First-principles data

Q: What does r2SCAN-D4//ωB97X-D3(BJ) give for the pre-reactive complex of the abstraction AlF3 + GeH3 → AlF2 + GeH3F in the gas phase (doublet) (remark: not checked against measurements)?
A: The enthalpy at 298 K relative to the separated reactants is -43.4 kJ/mol.

Q: What does r2SCAN-D4//ωB97X-D3(BJ) give for the product complex of the gas-phase ligand exchange Rh(C2H4)2(acac) + SiH2Cl2 → Rh(C2H4)2Cl + SiH2ClOC(CH3)(CHC(CH3)(O)) (singlet; acac: acetylacetonate) (remark: not checked against measurements)?
A: The enthalpy at 298 K relative to the separated reactants is -28.8 kJ/mol.

Task: estimate the ωB97M-V//ωB97X-D3(BJ) result for the reactant complex of the gas-phase ligand exchange Pt(CH3)2(cod) + Al(C2H5)3 → Pt(C2H5)(CH3)(cod) + Al(C2H5)2(CH3) (singlet; cod: 1,5-cyclooctadiene) (remark: not checked against measurements).
Answer: enthalpy at 298 K relative to the separated reactants -51.8 kJ/mol

Task: estimate the PBE0-D3(BJ)//ωB97X-D3(BJ) result for the reactant complex (RC) of the protolysis RhF6(g) + HCOOH(g) → Rh(HCOO)F5(g) + HF(g) (quartet) (remark: not checked against measurements).
Answer: enthalpy at 298 K relative to the separated reactants -70.2 kJ/mol

Q: What does ωB97M-V//ωB97X-D3(BJ) (ωB97X-V for some structures) give for the reactant complex of the gas-phase ligand exchange Mo(N(CH3)2)4 + AlCl3 → Mo(N(CH3)2)3Cl + Al(N(CH3)2)Cl2 (singlet) (remark: not checked against measurements; spin-contaminated)?
A: The enthalpy at 298 K relative to the separated reactants is -190.6 kJ/mol.

Q: What does PBE0-D3(BJ)//ωB97X-D3(BJ) give for the reactant complex of the gas-phase ligand exchange MoCp2Cl2 + AlH3 → MoHCpCl2 + AlH2Cp (singlet) (remark: not checked against measurements)?
A: The enthalpy at 298 K relative to the separated reactants is -112.0 kJ/mol.

Task: estimate the PW6B95-D3(BJ)//ωB97X-D3(BJ) result for the reactant complex of the gas-phase abstraction Cu(P(CH3)3)(acac) + NH2 → Cu(CH3C(O)CHC(CH2)O)(P(CH3)3) + NH3 (doublet; acac: acetylacetonate) (remark: not checked against measurements).
Answer: enthalpy at 298 K relative to the separated reactants -109.5 kJ/mol

Q: What does ωB97M-V//ωB97X-D3(BJ) give for the product complex of the gas-phase protolysis NiCp2 + HBr → NiCpBr + CpH (triplet) (remark: not checked against measurements)?
A: The enthalpy at 298 K relative to the separated reactants is -42.0 kJ/mol.

Q: What does ωB97M-V//ωB97X-D3(BJ) give for the reactant complex of the gas-phase abstraction Cu(P(CH3)3)Cp + CH3 → Cu(P(CH2)(CH3)2)Cp + CH4 (doublet) (remark: not checked against measurements)?
A: The enthalpy at 298 K relative to the separated reactants is -6.0 kJ/mol.

Q: What does PW6B95-D3(BJ)//ωB97X-D3(BJ) give for the reactant complex of the gas-phase protolysis Cu(hfac)(vtms) + CH3OH → Cu(CH3O)(vtms) + Hhfac (singlet; Hhfac: hexafluoroacetylacetone (enol), hfac: hexafluoroacetylacetonate, vtms: vinyltrimethylsilane, SiC5H12) (remark: not checked against measurements)?
A: The enthalpy at 298 K relative to the separated reactants is -28.0 kJ/mol.

Task: estimate the PW6B95-D3(BJ)//ωB97X-D3(BJ) result for the reactant complex of the gas-phase abstraction Rh(EtCp)(CO)2 + O → Rh(cyclo[C(CHCH3)CHCHCHCH])(CO)2 + OH (triplet) (remark: not checked against measurements).
Answer: enthalpy at 298 K relative to the separated reactants -65.0 kJ/mol

Task: estimate the PW6B95-D3(BJ)//ωB97X-D3(BJ) result for an intermediate of the gas-phase oxidative addition Ru(acac)2(CO) + HI → RuH(acac)2I(CO) (singlet, with both the old and the new bonds; acac: acetylacetonate) (remark: not checked against measurements).
Answer: enthalpy at 298 K relative to the separated reactants -35.9 kJ/mol

Task: estimate the PBE0-D3(BJ)//ωB97X-D3(BJ) result for the reactant complex of the gas-phase ligand exchange NiCl2 + GeH4 → NiHCl + GeH3Cl (triplet) (remark: not checked against measurements).
Answer: enthalpy at 298 K relative to the separated reactants -30.4 kJ/mol

Task: estimate the ωB97M-V//ωB97X-D3(BJ) result for the reactant complex (RC) of the protolysis BCl3(g) + CH3SH(g) → BCl2SCH3(g) + HCl(g) (singlet) (remark: not checked against measurements).
Answer: enthalpy at 298 K relative to the separated reactants -32.7 kJ/mol

Q: What does PBE0-D3(BJ)//ωB97X-D3(BJ) give for an intermediate of the gas-phase ligand exchange Cu(dmap)2 + SiH2Cl2 → CuH(dmap) + SiHCl2OCH(CH2N(CH3)2)(CH3) (doublet, with both the old and the new bonds; dmap: 1-dimethylamino-2-propoxide) (remark: not checked against measurements)?
A: The enthalpy at 298 K relative to the separated reactants is -56.6 kJ/mol.

Task: estimate the PBE0-D3(BJ)//ωB97X-D3(BJ) result for an intermediate of the gas-phase ligand exchange NiCl2 + Ga(CH3)3 → Ni(CH3)Cl + Ga(CH3)2Cl (triplet, with both the old and the new bonds) (remark: not checked against measurements).
Answer: enthalpy at 298 K relative to the separated reactants -94.6 kJ/mol